Computed values

formula, symmetry, functional, total magnetic moment per atom [μB/atom]
orthorhombic ReSe2Cl12, Fdd2, r2SCAN+rVV10, 0.00
trigonal CeYGeCl2, P3m1, r2SCAN+rVV10, 0.00
LiTlMnI4, I-4, r2SCAN+U+rVV10, 0.00
tetragonal Fr4OsO4, I4/m, r2SCAN+rVV10, 0.00
TlAgCrCl6, C2, r2SCAN+U+rVV10, 0.00
VMnFe2, F-43m, r2SCAN meta-GGA, 1.34
monoclinic C4H16Cl4CuN2O2, C2/c, r2SCAN+rVV10, 0.03
monoclinic Cs3Ba2NpS6, C2/m, r2SCAN+rVV10, 0.00
Ni(NO3)2, R-3, r2SCAN+U, 0.22
monoclinic MnZr4Te8, C2/m, r2SCAN+rVV10, 0.00
orthorhombic Sr4CoSbO8, Cmmm, r2SCAN+U, 0.00
monoclinic MgVAs2O7, P21/c, r2SCAN+U, 0.09
tetragonal ScCo2P2, P4/nmm, r2SCAN meta-GGA, 0.10
rhombohedral La2YCo9, R-3m, r2SCAN meta-GGA, 1.00
cubic CrNiRuAl, F-43m, r2SCAN meta-GGA, 0.75
orthorhombic Hf2Fe2Al, Immm, r2SCAN meta-GGA, 0.00